DFT results

rev-vdW-DF2 predicts that a neutral tungsten vacancy in WMoS$_{3}$Te (P3m1, no. 156) (24-atom cell) has an average outward displacement of the defect's nearest neighbors of -0.023 Å and a displacement d$_{max}$ of the most displaced host atom of 0.326 Å.
rev-vdW-DF2 gives a v_Te⁰ center (next to 3 Nb) in NbWTe₄ (niobium tungsten telluride) (P6̄m2) (24 atoms/cell) an average outward displacement of the defect's nearest neighbors of 0.255 Å and a displacement d$_{max}$ of the most displaced host atom of 0.433 Å.
GGA-PBE predicts that a neutral tungsten vacancy (site 3 of 3) in W$_{3}$MoO$_{12}$ (P4, no. 75) (32-atom cell) has an average outward displacement of the defect's nearest neighbors of -0.408 Å and a displacement d$_{max}$ of the most displaced host atom of 1.781 Å.
GGA-PBE predicts that a neutral germanium vacancy (next to 3 Ge and 1 Si) in GeSi$_{3}$ (P2$_{1}$/m, no. 11) (32-atom cell) has an average outward displacement of the defect's nearest neighbors of -0.091 Å and a displacement d$_{max}$ of the most displaced host atom of 0.426 Å.
GGA-PBEsol predicts that a neutral zinc vacancy (site 2 of 6) in Zn$_{3}$S$_{2}$Se (P3m1, no. 156) (36-atom cell) has an average outward displacement of the defect's nearest neighbors of -0.046 Å and a displacement d$_{max}$ of the most displaced host atom of 0.119 Å.
GGA-PBE gives a neutral silicon vacancy (site 2 of 2) in VWSi$_{2}$C$_{4}$ (P3m1, no. 156) (32-atom cell) an average outward displacement of the defect's nearest neighbors of 0.230 Å and a displacement d$_{max}$ of the most displaced host atom of 0.471 Å.
GGA-PBEsol predicts that a neutral vacancy (site 1 of 4) in Si (P$\bar{1}$, no. 2) (32-atom cell) has an average outward displacement of the defect's nearest neighbors of -0.308 Å and a displacement d$_{max}$ of the most displaced host atom of 0.609 Å.
GGA-PBE gives a neutral arsenic antisite on the indium site (next to 3 As and 1 Sb) in In$_{3}$GaAs$_{2}$Sb$_{2}$ (R3m, no. 160) (32-atom cell) an average outward displacement of the defect's nearest neighbors of -0.041 Å and a displacement d$_{max}$ of the most displaced host atom of 0.111 Å.